Calculated properties

Task: estimate the r²SCAN result for MgSc₂O₄ [Pnma].
Answer: volume 11.6 Å³ per atom

Task: estimate the r2SCAN+rVV10 result for monolayer Bi2Te3 on W(110) (remark: the sheet didn't stay whole).
Answer: unrelaxed work of separation 4.15 J/m², spacing 2.15 Å, work function of the contact 5.00 eV and change of vacuum level on adding the sheet 0.00234 eV

Q: What does r2SCAN with HSE06 band edges give for CoSi on Si(110)?
A: The electron barrier is 0.594 eV and the hole barrier is 0.525 eV.
In experiments on CoSi on Si, the Schottky barrier for electrons is 0.68 eV (n-type) and the Schottky barrier for holes is 0.38 eV (p-type).

Task: estimate the HSE06 result for SrMg₅Sb₄ [P-3m1].
Answer: calculated least direct gap 1.81 eV